First-principles data

We ran PET-OMAD-S (machine-learned potential) on neutral antisite Mo on the Ta sublattice in hexagonal TaMoSe₄ (P-6m2, No. 187) (vs. pure elements, 24 atoms/cell) (remark: doubtful: it includes the strain energy of another functional's geometry) and found that its defect formation energy is 0.33 eV.
When a (010)-oriented monoclinic InGaAlP₃ surface (Cm, No. 8) (8.0 Å thick) is calculated with PBE, the avg. NN distance rNN is 2.389 angstrom, the extent of the slab's atomic coordinates along the surface normal is 6.532 angstrom and the shortest interatomic contact is 2.339 angstrom.
When TaVH (Cm) is calculated with WC (remark: doubtful: it includes the strain energy of another functional's geometry), the formation energy from the elements is -0.18 eV/atom.
We ran PBEsol on tetragonal PtNi₂ (I4/mmm, No. 139) and found that its magnetization M is 0.52 μ_B/atom.
We ran WC on TiVO4 (P-421m) and found that its DOS within ~0.4 eV of EF is 0.379 states/eV per atom, its spin polarisation near the Fermi level is 87.15 % and its maximum site-projected spin moment is 0.913 μB.
When a (100)-oriented orthorhombic GaAl surface (Cmmm, No. 65) (10.1 Å thick) is calculated with PBEsol, the workfunction is 4.32 eV.
We ran PBE on a (010)-oriented loellingite FeAs₂ surface (9.0 Å thick) (remark: doubtful) and found that its avg. NN distance rNN is 2.321 angstrom, its extent of the slab's atomic coordinates along the surface normal is 7.815 angstrom and its shortest interatomic contact is 2.251 angstrom.
We ran HSE06@PBE on HfSiO4 (I41/amd) and found that its calculated band gap Eg is 7.48 eV. As measured, HfSiO4 (amorphous) has a band gap of 6.0 eV.
When rhombohedral Na₂TaNbO₆ (R3m, No. 160) is calculated with PBEsol, the calculated band gap Eg is 2.30 eV.
We ran PBEsol on a (11-20)-oriented rhombohedral Cd₄HgS₅ surface (R3m, No. 160) (4.1 Å thick) and found that its electron affinity (EA) is 3.98 eV.
When Ti substituting for Re in Re2Al (I4/mmm) (1 in 18) is calculated with PBEsol, the unit-cell edge length a is 3.009 angstrom, the c is 9.404 angstrom, the average distance from the impurity site to the 14 nearest atoms is 2.825 angstrom and the per-atom volume change ΔV/V0 is 0.628 %.
When a (110)-cut slab of PbS (roughly 8 Å in thickness, outermost Pb sites occupied by Sn) is calculated with rev-vdW-DF2, the avg. NN distance rNN is 2.720 angstrom, the separation of the outermost nuclei along the surface normal is 6.308 angstrom and the separation between a replacement atom and the closest atom in the rest of the thin film is 2.695 angstrom.